Task: estimate the r2SCAN meta-GGA result for a Sb substitutional on Te (site 1 of 5) in Mg2Cd2ZnTe5 [Cm, No. 8] (1 out of 15).
Answer: ΔE_sub 2.39 eV

Task: estimate the DFT (PBEsol) result for Mn substituting for Mg (site 2 of 3) in Mg5Sb [Cmmm] (1 in 30).
Answer: ΔE_sub 0.99 eV

Task: estimate the DFT (PBEsol) result for V2AuS4 [Imm2, No. 44] (remark: without LO-TO splitting).
Answer: ω_max(Γ) 513 cm-1

Task: estimate the HSE12 result for Ba3Pd2Ga2 [Immm, No. 71].
Answer: calculated energy band gap 0.00 eV

Task: estimate the HSE06 hybrid DFT result for TiTaGe [I4/mmm, No. 139] (remark: doubtful: it includes the strain energy of another functional's geometry).
Answer: formation energy per atom -0.54 eV/atom

Q: What does HSE06 hybrid DFT give for Hf4Nb2Al3C3 [C2/c]?
A: The DOS near EF (about ±0.4 eV) is 0.278 states/eV per atom.

Task: estimate the HISS result for the (001) surface of IrPTe [P213] (12.0 Å film).
Answer: calculated energy band gap 1.10 eV

Task: estimate the HSE06 hybrid DFT result for the (010) facet of gadolinium monosilicide (GdSi) [Pnma, No. 62] (7.7 Å slab).
Answer: work function Φ 3.24 eV